First-principles data

DFT-r2SCAN predicts that the palladium iridium nitride PdIr7N16 (P1, no. 1) has a ΔHf of 0.36 eV atom⁻¹. DFT (LDA) gives the Dy-Cu-In compound DyCuIn5 (P4/mmm, no. 123) a G of 23 GPa and a Young's modulus E of 62 GPa.